[DFT (r2SCAN)] BaPbHf2O6 [Amm2], neutral Hf vacancy, 40-atom supercell: average outward movement of the atoms coordinating the defect site = 0.116 Å, largest host-atom relaxation distance = 1.089 Å
[SG4] Sc4Rh2PtGa [R-3m], Al substituting for Ga, 1 in 4 (remark: doubtful: it includes the strain energy of another functional's geometry): energy of substitution = 0.44 eV
[DFT (PBEsol)] Ca3In4Ge2 [P31m]: D(E) averaged from about 0.4 eV below to about 0.4 eV above EF = 0.372 states/eV per atom
[rev-vdW-DF2] InGaP2 [P3m1], (11-20) surface, 8.0 Å film: CBM depth below vacuum = 3.95 eV
[EV93] YAgSe2 [P212121], (001) surface, 20.4 Å film: computed band gap Eg = 1.55 eV
[PBEsol+SOC] NpCu2Ge2 [I4/mmm], (100) facet, 4.0 Å thick: net magnetic moment μ = 0.74 μ_B/atom
[DFT (PBEsol)] Ni4Al [C2/m], Pb substituting for Al, 1 in 6: D(E) averaged from about 0.4 eV below to about 0.4 eV above EF = 1.326 states/eV per atom
[HSEsol] Sr3Au2Ga4 [C2/m], (010) facet, 9.0 Å thick (remark: doubtful: it includes the strain energy of another functional's geometry): specific surface energy = 0.95 J/m^2